Simulation summary

* NEt3 adsorbed on Co(0001), with a full layer of H in fcc hollows, coverage 1.19 per nm², intact: vdW-DF2 (remark: not checked against measurements) energy of adsorption, negative when adsorption is favorable -0.49 eV
* Mo(C6H6)2 on the (110) surface of molybdenum precovered with 11.4 hydrogen atoms per nm², surface cell area 1.75 nm²: optB88-vdW//rev-vdW-DF2 (remark: the same calculation in rev-vdW-DF2 missed its lab check on clean surfaces) E_ad (negative = bound) -1.54 eV, adsorption energy penalty vs. the clean surface (positive = weaker binding) 0.35 eV
* BuSH adsorbed on hydroxylated monoclinic HfO2(-111), with 2.3 terminal OH and 2.3 bridging OH per nm², coverage 0.76 × 10¹⁴ cm⁻², molecular state: HSE06-D3//r2SCAN+rVV10 (remark: not checked against measurements) energy of adsorption, negative when adsorption is favorable -1.35 eV
* HCHO adsorbate on (021)-oriented C49 TiSi2 terminated by its Si plane (lattice constants a < c < b): rev-vdW-DF2 (remark: this method missed its lab check; the surface itself rearranges) E_ad (negative = bound) -1.91 eV, formation energy relative to CH4(g), H2O(g) and H2(g) 0.43 eV
* SiMe2(NMe2)2 adsorbed on a free monolayer of WSe2, coverage 0.66 × 10¹⁴ cm⁻², molecular state: r2SCAN+rVV10 (remark: not checked against measurements) energy of adsorption, negative when adsorption is favorable -0.53 eV
* SiH2I2 on amorphous SiO2 with 4.1 Si-CH3 groups/nm², coverage 0.69 × 10¹⁴ cm⁻², molecular state: rev-vdW-DF2//r2SCAN+rVV10 (remark: not checked against measurements; one small patch, and a learned potential made the glass) energy of adsorption, negative when adsorption is favorable -0.49 eV
* octafluorocyclobutane adsorbed on AlN(0001), with NH2 on three in four of the top Al atoms and NH3 on the rest, coverage 1.00 per nm², intact: RPBE-D3//r2SCAN+rVV10 (remark: not checked against measurements; the slab has an unscreened polarization field) energy of adsorption, negative when adsorption is favorable -0.26 eV
* SiCl4 at the β-Si3N4(0001) surface with F and NH densities of 6.0 and 6.0 per nm², coverage 0.67 × 10¹⁴ cm⁻², molecular state: RPA+rSE@PBEsol//r2SCAN+rVV10 (remark: not checked against measurements) energy of adsorption, negative when adsorption is favorable -0.35 eV
* H2O adsorbed on bare Ge(100), with buckled dimers (p(2×2)), coverage 0.78 per nm², intact: ωB97M-V//r2SCAN+rVV10 (remark: the same calculation in r2SCAN+rVV10 missed its lab check) energy of adsorption, negative when adsorption is favorable -0.69 eV
* H2 adsorbed on Si-terminated tetragonal MoSi2(112) precovered with 9.7 H per nm², 1.24 nm² cell: RPBE//rev-vdW-DF2 (remark: the same calculation in rev-vdW-DF2 missed its lab check on clean surfaces) E_ad (negative = bound) 0.03 eV, adsorption energy penalty vs. the clean surface (positive = weaker binding) 0.01 eV
* AlMe3 adsorbed on hydroxylated hexagonal La2O3(0001), with 10.0 OH per nm², coverage 0.83 × 10¹⁴ cm⁻², molecular state: RPA+rSE@PBEsol//r2SCAN+rVV10 (remark: not checked against measurements; one of several forms of this termination; counts from the monomer, though the vapour can be largely dimers; the surface is metastable, as it has a lower form; a bond of the surface opens) energy of adsorption, negative when adsorption is favorable -2.27 eV
* SiCl2 adsorbed on the clean TiN(100) surface, coverage 0.86 × 10¹⁴ cm⁻², molecular state: rev-vdW-DF2 (remark: the same calculation in r2SCAN+rVV10 missed its lab check) energy of adsorption, negative when adsorption is favorable -2.24 eV
* SiMe3Cl adsorbed on Si(100)-(2×1), with one H on each dimer atom, coverage 0.85 per nm², intact: CCSD(T)-corrected RPA+rSE//r2SCAN+rVV10 (remark: not checked against measurements) energy of adsorption, negative when adsorption is favorable -0.30 eV
* CF2 on fluorinated TiO2(101) (anatase) carrying 5.2 terminal F and 5.2 bridging F per square nanometre, coverage 0.86 × 10¹⁴ cm⁻², molecular state: rev-vdW-DF2//r2SCAN+rVV10 (remark: not checked against measurements; at best metastable, as a reacted form is lower in r2SCAN+rVV10) energy of adsorption, negative when adsorption is favorable -0.14 eV
* GeH4 on non-crystalline Al2O3 with 7.2 F per nm², coverage 0.90 × 10¹⁴ cm⁻², molecular state: r2SCAN+rVV10 (remark: not checked against measurements; one small patch, and a learned potential made the glass; the surface is metastable, as it has a lower form) energy of adsorption, negative when adsorption is favorable -0.47 eV
* AlH2I adsorbed on Al/Sc-terminated Al3Sc(111): rev-vdW-DF2 (remark: this method missed its lab check; some starts fell apart, so it may be short-lived) E_ad (negative = bound) -1.91 eV, formation energy relative to Al(s), HI(g) and H2(g) -1.96 eV
* BuNH2 adsorbed on bare Cu2O(111), coverage 0.81 per nm², intact: HSE06-D3//r2SCAN+rVV10 energy of adsorption, negative when adsorption is favorable -2.19 eV
* chd adsorbed on Si-terminated tetragonal WSi2(112), chd: 1,3-cyclohexadiene: RPBE//rev-vdW-DF2 (remark: the same calculation in rev-vdW-DF2 missed its lab check) E_ad (negative = bound) -0.99 eV, ΔE_form (ref. CH4(g) and H2(g)) 6.27 eV
* surface-bound HF on silicon-terminated Mo5Si3(110): r2SCAN+rVV10//rev-vdW-DF2 (remark: the same calculation in rev-vdW-DF2 missed its lab check) E_ad (negative = bound) -0.22 eV
* TiCl4/rutile SnO2(110), hydroxylated (terminal OH: 4.7 nm⁻², bridging OH: 4.7 nm⁻²), coverage 0.78 × 10¹⁴ cm⁻², molecular state: RPBE-D3//r2SCAN+rVV10 (remark: not checked against measurements; depends on the slab's thickness) energy of adsorption, negative when adsorption is favorable -0.53 eV
* cyclo[CH(CH2CH3)CH2CH2CH2CH2CH2]* on Ru(0001): optB88-vdW//rev-vdW-DF2 (remark: the same calculation in rev-vdW-DF2 missed its lab check) E_ad (negative = bound) -1.04 eV, ΔE_form (ref. CH4(g) and H2(g)) 3.98 eV
* SiCl2 adsorbate on the NiSi(111) slab with mixed Ni–Si termination and a pre-existing Cl adlayer of 3.5 atoms/nm², surface cell area 1.16 nm²: optB88-vdW//rev-vdW-DF2 (remark: the same calculation in rev-vdW-DF2 missed its lab check on clean surfaces) E_ad (negative = bound) -1.78 eV, adsorption energy penalty vs. the clean surface (positive = weaker binding) 0.62 eV
* GaEt3 adsorbed on bare bixbyite In2O3(111), coverage 0.56 × 10¹⁴ cm⁻², molecular state: HSE06-D3//r2SCAN+rVV10 (remark: not checked against measurements) energy of adsorption, negative when adsorption is favorable -1.93 eV
* CH-precovered Ir(111) (7.8 CH per nm²) with adsorbed C2H4, surface cell area 1.03 nm²: RPBE//rev-vdW-DF2 (remark: the same calculation in rev-vdW-DF2 missed its lab check on clean surfaces) E_ad (negative = bound) 0.05 eV, adsorption energy penalty vs. the clean surface (positive = weaker binding) 0.66 eV
* WF6 adsorbed on a free monolayer of MoS2, with one top S in 16 missing, coverage 0.72 per nm², intact: RPBE-D3//r2SCAN+rVV10 (remark: not checked against measurements) energy of adsorption, negative when adsorption is favorable -0.38 eV
* ZrCl4 on C(100)-(2×1):H with one H per dimer carbon, coverage 0.99 × 10¹⁴ cm⁻², molecular state: HSE06-D3//r2SCAN+rVV10 (remark: not checked against measurements) energy of adsorption, negative when adsorption is favorable -0.50 eV
* HBr adsorbed on the clean GaAs(110) surface, coverage 0.74 × 10¹⁴ cm⁻², molecular state: HSE06-D3//r2SCAN+rVV10 (remark: the same calculation in r2SCAN+rVV10 missed its lab check; at best metastable, as a reacted form is lower in r2SCAN+rVV10) energy of adsorption, negative when adsorption is favorable -0.46 eV
* H adatom on clean Au(111), surface concentration 0.86E14 cm-2: vdW-DF2 (remark: the same calculation in r2SCAN+rVV10 missed its lab check; the real surface's reconstruction is left out) energy of adsorption, negative when adsorption is favorable -2.04 eV, adsorption energy with respect to 1/2 H2(g) 0.40 eV
* HBr adsorbed on bare monoclinic ZrO2(-111), coverage 0.75 per nm², intact: RPA+rSE@PBEsol//r2SCAN+rVV10 (remark: not checked against measurements; at best metastable, as a reacted form is lower in r2SCAN+rVV10) energy of adsorption, negative when adsorption is favorable -0.49 eV
* NH3 on the OH/H-terminated Si0.5Ge0.5(100) surface (OH on each dimer's Si, H on its Ge, on alternate sides of the row), coverage 0.82 × 10¹⁴ cm⁻², molecular state: r2SCAN+rVV10 (remark: not checked against measurements; one random arrangement of the alloy) energy of adsorption, negative when adsorption is favorable -0.70 eV
* H2 on Rh(211): r2SCAN+rVV10//rev-vdW-DF2 (remark: the same calculation in rev-vdW-DF2 missed its lab check; the slab's lower magnetic state isn't used) E_ad (negative = bound) -0.75 eV
* HI adsorbed on Al-terminated θ-CuAl2(001) precovered with 13.7 O per nm², 1.46 nm² cell: optB88-vdW//rev-vdW-DF2 (remark: the same calculation in rev-vdW-DF2 missed its lab check on clean surfaces; the surface itself rearranges; the layer rearranges into a lower form than its reference; an adsorbed state may be short-lived; the layer has a lower arrangement that the search missed; may include a further rebuilding of the surface) E_ad (negative = bound) 0.15 eV